First-principles data

Within HSE06 (relaxed in HSE06), F_O in low-density a-InGaZnO₄ (5.24 g/cm³) (at the oxygen site bound to gallium at 1.84 and 1.84 Å and to zinc at 2.04 Å before defect formation) (remark: a learned potential made the glass; not checked against measurements; one site in one model) is found to have an O-vacancy filling reaction energy vs. ½F₂ (q_empty = 0, q_filled = +1, EF at CBM, favorable below zero) of -3.68 eV and an O-vacancy filling reaction energy vs. ½F₂ (q_empty = +2, q_filled = +1, EF at CBM, favorable below zero) of -4.70 eV. Within r2SCAN, N on O's site in amorphous In-Ga-Zn oxide (In:Ga:Zn = 1:4:1) (at an O site originally bonded to Ga at 1.81 Å, Ga at 1.91 Å, In at 2.12 Å) (remark: a learned potential made the glass; not checked against measurements, and a related check on crystals missed; one site in one model) is found to have an O-vacancy filling reaction energy vs. ½N₂ (q_empty = 0, q_filled = -1, EF at CBM, favorable below zero) of -0.39 eV and an O-vacancy filling reaction energy vs. ½N₂ (q_empty = +2, q_filled = -1, EF at CBM, favorable below zero) of 0.70 eV. a substitutional nitrogen impurity (N_O) in amorphous In₂O₃ (in place of an O atom that was bonded to four In atoms at 2.12, 2.12, 2.18 and 2.25 Å) was studied in HSE06 (relaxed in HSE06) (remark: a learned potential made the glass; not checked against measurements, and a related check on crystals missed; one site in one model), where its O-vacancy filling reaction energy vs. ½N₂ (q_empty = 0, q_filled = -1, EF at CBM, favorable below zero) equals 0.37 eV and its O-vacancy filling reaction energy vs. ½N₂ (q_empty = +2, q_filled = -1, EF at CBM, favorable below zero) equals 0.98 eV. Within HSE06, the F_O defect in a-In-Zn-O (In/Zn = 1/5) (mean value over the sites) (remark: a learned potential made the glass; not checked against measurements; the sites that gave a value needn't be typical) is found to have an O-vacancy filling reaction energy vs. ½F₂ (q_empty = 0, q_filled = +1, EF at CBM, favorable below zero) of -4.63 eV and an O-vacancy filling reaction energy vs. ½F₂ (q_empty = +2, q_filled = +1, EF at CBM, favorable below zero) of -4.23 eV. N_O in amorphous In-Ga-Zn-O (In:Ga:Zn = 1:3:2) (O site originally coordinated by Ga (1.82 Å) and three Zn (1.99, 2.00 and 2.02 Å)) was studied in HSE06 (relaxed in HSE06) (remark: a learned potential made the glass; not checked against measurements, and a related check on crystals missed; one site in one model), where its O-vacancy filling reaction energy vs. ½N₂ (q_empty = 0, q_filled = -1, EF at CBM, favorable below zero) equals -0.05 eV and its O-vacancy filling reaction energy vs. ½N₂ (q_empty = +2, q_filled = -1, EF at CBM, favorable below zero) equals -0.49 eV. Within HISS, N_O in amorphous In-Ga-Zn-O (In:Ga:Zn = 5:1:6) (O site coordinated by two Zn (2.02, 2.24 Å) and two In (2.14, 2.36 Å) in the pristine host) (remark: a learned potential made the glass; not checked against measurements, and a related check on crystals missed; one site in one model) is found to have an O-vacancy filling reaction energy vs. ½N₂ (q_empty = 0, q_filled = -1, EF at CBM, favorable below zero) of 0.82 eV and an O-vacancy filling reaction energy vs. ½N₂ (q_empty = +2, q_filled = -1, EF at CBM, favorable below zero) of 0.32 eV. Within r2SCAN, F_O in amorphous In-Ga-Zn-O (In:Ga:Zn = 3:1:2) (oxygen site, original nearest neighbors: Ga 1.80 Å, In 2.07 Å, In 2.24 Å) (remark: a learned potential made the glass; not checked against measurements; one site in one model) is found to have an O-vacancy filling reaction energy vs. ½F₂ (q_empty = 0, q_filled = +1, EF at CBM, favorable below zero) of -4.76 eV and an O-vacancy filling reaction energy vs. ½F₂ (q_empty = +2, q_filled = +1, EF at CBM, favorable below zero) of -4.13 eV. Within HSE06 (relaxed in HSE06), N_O in amorphous In-Ga-Zn-O (In:Ga:Zn = 2:1:2) (oxygen site, original nearest neighbors: Zn 1.97 Å, In 2.04 Å, In 2.09 Å) (remark: a learned potential made the glass; not checked against measurements, and a related check on crystals missed; one site in one model) is found to have an O-vacancy filling reaction energy vs. ½N₂ (q_empty = 0, q_filled = -1, EF at CBM, favorable below zero) of 1.17 eV and an O-vacancy filling reaction energy vs. ½N₂ (q_empty = +2, q_filled = -1, EF at CBM, favorable below zero) of 0.81 eV. Within HISS, the F_O defect in a-In-Ga-O (In/Ga = 3/1) (at the oxygen site bound to gallium at 1.81 and 1.99 Å and to indium at 2.10 Å before defect formation) (remark: a learned potential made the glass; not checked against measurements; one site in one model) is found to have an O-vacancy filling reaction energy vs. ½F₂ (q_empty = 0, q_filled = +1, EF at CBM, favorable below zero) of -4.40 eV and an O-vacancy filling reaction energy vs. ½F₂ (q_empty = +2, q_filled = +1, EF at CBM, favorable below zero) of -4.62 eV. Within DD-PBE0, N_O in amorphous In-Ga-Zn-O (In:Ga:Zn = 2:3:1) (oxygen site, original nearest neighbors: Ga 1.87 Å, In 2.12 Å, In 2.14 Å) (remark: a learned potential made the glass; not checked against measurements, and a related check on crystals missed; one site in one model) is found to have an O-vacancy filling reaction energy vs. ½N₂ (q_empty = 0, q_filled = -1, EF at CBM, favorable below zero) of 0.25 eV and an O-vacancy filling reaction energy vs. ½N₂ (q_empty = +2, q_filled = -1, EF at CBM, favorable below zero) of -0.75 eV. Within HSE06 (relaxed in HSE06), N on O's site in amorphous In-Zn oxide (In:Zn = 1:2) (at an O site originally bonded to Zn at 1.95 Å, Zn at 1.98 Å, In at 2.17 Å, In at 2.28 Å) (remark: a learned potential made the glass; not checked against measurements, and a related check on crystals missed; one site in one model) is found to have an O-vacancy filling reaction energy vs. ½N₂ (q_empty = 0, q_filled = -1, EF at CBM, favorable below zero) of 1.47 eV and an O-vacancy filling reaction energy vs. ½N₂ (q_empty = +2, q_filled = -1, EF at CBM, favorable below zero) of 3.38 eV. the Cl_O defect in a-Ga-Zn-O (Ga/Zn = 1/5) (O site originally coordinated by Ga (1.84 Å) and three Zn (1.96, 2.06 and 2.15 Å)) was studied in HSE06 (remark: a learned potential made the glass; not checked against measurements; one site in one model), where its O-vacancy filling reaction energy vs. ½Cl₂ (q_empty = 0, q_filled = +1, EF at CBM, favorable below zero) equals -1.49 eV and its O-vacancy filling reaction energy vs. ½Cl₂ (q_empty = +2, q_filled = +1, EF at CBM, favorable below zero) equals -3.18 eV. Within DD-PBE0, Cl_O in amorphous In-Ga-Zn-O (In:Ga:Zn = 2:1:1) (mean value over the sites) (remark: a learned potential made the glass; not checked against measurements) is found to have an O-vacancy filling reaction energy vs. ½Cl₂ (q_empty = 0, q_filled = +1, EF at CBM, favorable below zero) of -1.29 eV and an O-vacancy filling reaction energy vs. ½Cl₂ (q_empty = +2, q_filled = +1, EF at CBM, favorable below zero) of -2.16 eV. the F_O defect in a-In-Ga-O (In/Ga = 1/5) (mean value over the sites) was studied in HSE06 (remark: a learned potential made the glass; not checked against measurements), where its O-vacancy filling reaction energy vs. ½F₂ (q_empty = 0, q_filled = +1, EF at CBM, favorable below zero) equals -4.06 eV and its O-vacancy filling reaction energy vs. ½F₂ (q_empty = +2, q_filled = +1, EF at CBM, favorable below zero) equals -4.99 eV. Within r2SCAN, F on O's site in amorphous In-Ga-Zn oxide (In:Ga:Zn = 1:3:6) (at an O site originally bonded to Ga at 1.82 Å, Ga at 1.83 Å, Zn at 1.98 Å) (remark: a learned potential made the glass; not checked against measurements; one site in one model) is found to have an O-vacancy filling reaction energy vs. ½F₂ (q_empty = 0, q_filled = +1, EF at CBM, favorable below zero) of -3.97 eV and an O-vacancy filling reaction energy vs. ½F₂ (q_empty = +2, q_filled = +1, EF at CBM, favorable below zero) of -4.78 eV.